Computed values

monoclinic HfO$_{2}$, La–Ta defect pair (LaHf–TaHf), charge +1, spin 1/2, about C1 symmetry, nucleus: Hf with 7 O at 2.02 to 2.49 Å, 2.04 Å from the atom with the most spin by DD-PBE0 on HSE06 geometries -> Voronoi spin population of the atom -0.013 electrons
3C-SiC (space group #216), Au-on-Si substitution (AuSi), 3C polytype, charge -1, spin 1, about C3v symmetry, nucleus: Au with 4 C at 2.11 to 2.14 Å, part of the defect and with the most spin by r2SCAN on HSE06 geometries (remark: the ground state is unsure) -> Voronoi spin population of the atom 0.407 electrons
diamond cubic Si (space group #227), substitutional Bi atom (BiSi), charge 0, spin 1/2, about Td symmetry, nucleus: Si with 4 Si at 2.36 Å, 3.86 Å from the atom with the most spin, mean of 12 alike by r2SCAN on HSE06 geometries (remark: the cell is far too small for this state) -> Voronoi spin population of the atom 0.010 electrons